We ran WC on In4Sb3I3 (space group P2/m) and found that its cell volume per atom is 33.3 A^3/atom.
When InGa2PBi2 (space group I-4m2) ((001) biaxial strain, ε = -3%) is calculated with rev-vdW-DF2 (remark: doubtful: the average over energy may be far from the value at the Fermi level itself, and can even change the other way), the electronic DOS in a window of about ±0.2 eV centered on the Fermi energy is 0.190 states/eV per atom.
When trigonal Cs3Sb2Cl9 (space group P321) is calculated with DFT (PBEsol), the εs is 11.7.
When Pb3S2Se (space group P-3m1) (+1.5% uniaxial strain along [11-20]) is calculated with HSE06@PBE, the calculated bandgap energy is 0.52 eV.
When Mn3Co4 (space group R-3m) ((0001) biaxial strain, ε = -1%) is calculated with PET-OMat-S (machine-learned potential), the strain-induced change in total energy is 3.658 meV/atom and the mean in-plane stress (negative in compression) is -6.114 GPa.
When BaAg2O2 (space group P-3m1) is calculated with DFT (PBE), the lowest zone-centre optic mode frequency (negative when imaginary) is -49.45 cm^-1.
We ran DFT (PBEsol) on InAl7N8 (space group P4/mmm) ((001) biaxial strain, ε = +3%) and found that its directional harmonic mean hole mass ⟨1/mh*⟩⁻¹ is 0.469 mₑ, its strain-induced change in total energy is 20.08 meV/atom and its mean in-plane stress (negative in compression) is 11.24 GPa.
When RuCu2Al (space group R-3m) is calculated with PET-OMat-S (machine-learned potential), the C44 is 32.91 GPa.
We ran WC on NiCu (space group Cmmm) (3 GPa) and found that its cell volume per atom is 10.7 A^3/atom.
When a nanosheet of MoS2 (uniaxial ΔL/L0 = -0.8% along the in-plane direction orthogonal to a shortest lattice vector) is calculated with DFT (PBEsol), the strain-induced change in total energy is 0.817 meV/atom and the in-plane uniaxial stress (+ tensile, − compressive) is -1.101 N/m.
When Zr2VIr3Si3 (space group Amm2) is calculated with DFT (PBE), the cell volume per atom is 15.5 A^3/atom.
When NaYAsBr (space group P4/mmm) (under biaxial strain of -3% in the (001) plane, other dimensions fixed) is calculated with CHGNet 0.3.0 (machine-learned potential), the lowest zone-centre optic mode frequency (negative when imaginary) is 42.73 cm^-1.
We ran DFT (PBEsol) on SrBaHf2O6 (space group P4/mmm) (remark: doubtful) and found that its calculated bandgap energy is 3.70 eV.
We ran DFT (PBE) on ZrCrSi (space group Pnma) and found that its maximum spin magnetic moment on a single atom is 0.000 μ_B.
We ran MACE-MPA-0 (machine-learned potential) on Sr2SbNbO6 (space group Pmm2) (remark: doubtful: it relaxed to a cell whose proportions differ from the given one's by over 8%) and found that its formation enthalpy is -2.53 eV atom⁻¹.
When Cd4SSe3 (space group Cm) is calculated with DFT (PBEsol), the minimum distance from Cd to its nearest neighbors is 2.536 Å and the longest center-to-vertex distance in the Cd coordination polyhedron is 2.637 Å.